At the r2SCAN meta-GGA level, the Nb-O pair (Nb$_{\mathrm{Mo}}$–O$_{\mathrm{S}}$) in 2H-MoS$_{2}$ (2H polytype, at the measured lattice, charge -1, Cs symmetry, local vibrational mode: the highest of 4) shows an isotope shift of the harmonic wavenumber (¹⁸O in place of ¹⁶O at the defect's O) of -25.5 cm-1. At the r2SCAN meta-GGA level, the Ge-O pair (Ge$_{\mathrm{Y}}$–O$_{\mathrm{i}}$) in cubic Y$_{2}$O$_{3}$ (Ia$\bar{3}$) (charge +1, C1 symmetry, local vibrational mode: the only one found about its light atoms, mainly a stretch of O-O) (remark: its lab check passed, but had no case like this) shows an isotope shift of the harmonic wavenumber (¹⁸O in place of ¹⁶O at the defect's O) of -23.1 cm-1 and an isotope shift of the harmonic wavenumber (¹⁸O in place of ¹⁶O at an O 1.47 Å from the defect's O) of -26.6 cm-1. According to r2SCAN meta-GGA, the Sc-N pair (Sc$_{\mathrm{Ga}}$–N$_{\mathrm{i}}$) in wurtzite GaN (charge +2, Cs symmetry, local vibrational mode: the 3rd highest of 3, in a phonon gap) (remark: its lab check passed, but had no case like this) has an isotope shift of the harmonic wavenumber (¹⁵N in place of ¹⁴N at the defect's N) of -4.9 cm-1 and an isotope shift of the harmonic wavenumber (¹⁵N in place of ¹⁴N at an N 1.18 Å from the defect's N) of -5.3 cm-1. According to r2SCAN meta-GGA, the Mg-O pair (Mg$_{\mathrm{Ga}}$–O$_{\mathrm{P}}$) in 3C-GaP (charge -2, Cs symmetry, local vibrational mode: the 4th highest of 4, in a phonon gap) (remark: its lab check passed, but had no case like this) has an isotope shift of the harmonic wavenumber (¹⁸O in place of ¹⁶O at the defect's O) of -0.6 cm-1 and an isotope shift of the harmonic wavenumber (²⁶Mg in place of ²⁴Mg at the defect's Mg) of -1.8 cm-1. According to r2SCAN meta-GGA, B on Si's site next to Mg on Si's site in 4H-SiC (P63mc) (4H polytype, charge -1, C1 symmetry, local vibrational mode: the 3rd highest of 3, mostly of atoms other than the defect's B, in a phonon gap) (remark: its lab check passed, but had no case like this; the ground state's spin is unsure) has an isotope shift of the harmonic wavenumber (¹⁰B in place of ¹¹B at the defect's B) of 2.3 cm-1 and an isotope shift of the harmonic wavenumber (¹³C in place of ¹²C at a C 1.67 Å from the defect's B) of -8.3 cm-1. At the r2SCAN meta-GGA level, the B-O pair (B$_{\mathrm{Ga}}$–O$_{\mathrm{As}}$) in zincblende GaAs (charge +1, Cs symmetry, local vibrational mode: the 2nd highest of 4) (remark: the structure may be metastable in r2SCAN) shows an isotope shift of the harmonic wavenumber (¹⁸O in place of ¹⁶O at the defect's O) of -1.6 cm-1 and an isotope shift of the harmonic wavenumber (¹⁰B in place of ¹¹B at the defect's B) of 22.6 cm-1. At the r2SCAN meta-GGA level, the Be-Si pair (Be$_{\mathrm{Ga}}$–Si$_{\mathrm{In}}$) in CuAu-type In$_{0.5}$Ga$_{0.5}$As (In and Ga in alternate (001) planes (the real alloy is mostly random), charge 0, C1 symmetry, local vibrational mode: the 5th highest of 6) shows an isotope shift of the harmonic wavenumber (³⁰Si in place of ²⁸Si at the defect's Si) of -9.5 cm-1. At the r2SCAN meta-GGA level, the Na-H pair (Na$_{\mathrm{Sn}}$–H$_{\mathrm{i}}$) in alpha-SnO (P4/nmm) (charge 0, C1 symmetry, local vibrational mode: the highest of 3, mainly a stretch of O-H) shows an isotope shift of the harmonic wavenumber (D in place of the defect's H) of -917.8 cm-1, a harmonic H/D wavenumber ratio (D in place of the defect's H) of 1.374 and an isotope shift of the harmonic wavenumber (¹⁸O in place of ¹⁶O at an O 0.98 Å from the defect's H) of -11.1 cm-1. At the r2SCAN meta-GGA level, the O-O pair (O$_{\mathrm{i}}$–O$_{\mathrm{i}}$) in o-HfO$_{2}$ (Pca2$_{1}$) (charge -4, at a 3-fold site of O, C1 symmetry, local vibrational mode: the only one found about its light atoms) (remark: its lab check passed, but had no case like this; may lie within the host's longitudinal optical band) shows an isotope shift of the harmonic wavenumber (¹⁸O in place of ¹⁶O at both of the defect's O) of -7.1 cm-1. According to r2SCAN meta-GGA, the B-Fe pair (B$_{\mathrm{Si}}$–Fe$_{\mathrm{i}}$) in c-Si (charge +1, Cs but nearly C3v symmetry, local vibrational mode: the highest of 2) has an isotope shift of the harmonic wavenumber (¹⁰B in place of ¹¹B at the defect's B) of 25.8 cm-1 and an isotope shift of the harmonic wavenumber (³⁰Si in place of ²⁸Si at a Si 2.10 Å from the defect's B) of -1.7 cm-1. According to r2SCAN meta-GGA, N on O's site next to Y on Zr's site in HfZrO4 (Pc) (polar orthorhombic phase, Hf and Zr in alternate (001) planes, charge 0, at a 3-fold site of O, C1 symmetry, local vibrational mode: the only one) (remark: its lab check passed, but had no case like this; may lie within the host's longitudinal optical band) has an isotope shift of the harmonic wavenumber (¹⁵N in place of ¹⁴N at the defect's N) of -14.8 cm-1 and an isotope shift of the harmonic wavenumber (¹⁸O in place of ¹⁶O at an O 1.55 Å from the defect's N) of -10.6 cm-1. At the r2SCAN meta-GGA level, As on C's site next to interstitial C in C (Fd-3m) (charge -1, Cs symmetry, local vibrational mode: the 5th highest of 5 found about its light atoms, mostly of atoms other than the defect's C) (remark: the defect has a further local mode, which wasn't calculated) shows an isotope shift of the harmonic wavenumber (¹³C in place of ¹²C at the defect's C) of -1.6 cm-1. According to r2SCAN meta-GGA, the N-O pair (N$_{\mathrm{P}}$–O$_{\mathrm{P}}$) in zincblende InP (charge -1, C1 but nearly Cs symmetry, local vibrational mode: the 3rd highest of 5) has an isotope shift of the harmonic wavenumber (¹⁸O in place of ¹⁶O at the defect's O) of -23.2 cm-1. According to r2SCAN meta-GGA, the N-Na pair (N$_{\mathrm{O}}$–Na$_{\mathrm{Zn}}$) in wurtzite ZnO (charge +4, C1 symmetry, local vibrational mode: the 3rd highest of 5 found about its light atoms) (remark: its lab check passed, but had no case like this; further local modes may be missing) has an isotope shift of the harmonic wavenumber (¹⁵N in place of ¹⁴N at the defect's N) of -4.7 cm-1. At the r2SCAN meta-GGA level, C on As's site next to Te on As's site in zinc-blende AlAs (F-43m) (charge 0, Cs symmetry, local vibrational mode: the 10th highest of 13 found about its light atoms, mostly of atoms other than the defect's C, in a phonon gap) (remark: its lab check passed, but had no case like this; further local modes may be missing) shows an isotope shift of the harmonic wavenumber (¹³C in place of ¹²C at the defect's C) of -0.5 cm-1. At the r2SCAN meta-GGA level, the Al-vacancy pair (Al$_{\mathrm{Zn}}$–V$_{\mathrm{Zn}}$) in sphalerite (ZnS) (charge -1, Cs symmetry, local vibrational mode: the 3rd highest of 5 found about its light atoms) (remark: the defect has a further local mode, which wasn't calculated) shows an isotope shift of the harmonic wavenumber (³⁴S in place of ³²S at an S 2.30 Å from the defect's Al) of -2.8 cm-1. At the r2SCAN meta-GGA level, the Sb-O pair (Sb$_{\mathrm{Si}}$–O$_{\mathrm{i}}$) in zincblende Si$_{0.5}$Ge$_{0.5}$ (F$\bar{4}$3m) (an ordered alloy, charge -1, Cs symmetry, local vibrational mode: the 7th highest of 8, in a phonon gap) (remark: its lab check passed, but had no case like this) shows an isotope shift of the harmonic wavenumber (¹⁸O in place of ¹⁶O at the defect's O) of -4.9 cm-1. According to r2SCAN meta-GGA, the O-Si pair (O$_{\mathrm{N}}$–Si$_{\mathrm{Al}}$) in wurtzite AlN (charge 0, Cs symmetry, local vibrational mode: the highest of 2, mostly of atoms other than the defect's O and Si, in a phonon gap) (remark: its lab check passed, but had no case like this) has an isotope shift of the harmonic wavenumber (³⁰Si in place of ²⁸Si at the defect's Si) of -1.8 cm-1. According to r2SCAN meta-GGA, the O-H pair (O$_{\mathrm{Se}}$–H$_{\mathrm{i}}$) in 2H-WSe$_{2}$ (2H polytype, at the measured lattice, charge 0, C3v symmetry, local vibrational mode: the 3rd highest of 4) (remark: a nearby empty level may soften the modes too much) has an isotope shift of the harmonic wavenumber (D in place of the defect's H) of -11.8 cm-1, a harmonic H/D wavenumber ratio (D in place of the defect's H) of 1.028 and an isotope shift of the harmonic wavenumber (¹⁸O in place of ¹⁶O at the defect's O) of -21.6 cm-1. According to r2SCAN meta-GGA, C on O's site next to F on O's site in bixbyite In2O3 (Ia-3) (charge -1, C1 symmetry, local vibrational mode: the highest of 3) (remark: its lab check passed, but had no case like this) has an isotope shift of the harmonic wavenumber (¹³C in place of ¹²C at the defect's C) of -27.1 cm-1. At the r2SCAN meta-GGA level, the Hf-P pair (Hf$_{\mathrm{Ge}}$–P$_{\mathrm{Ge}}$) in alpha-quartz GeO$_{2}$ (charge +1, C1 symmetry, local vibrational mode: the highest of 9, mainly a stretch of O-P) (remark: its lab check passed, but had no case like this) shows an isotope shift of the harmonic wavenumber (¹⁸O in place of ¹⁶O at an O 1.52 Å from the defect's P) of -18.2 cm-1.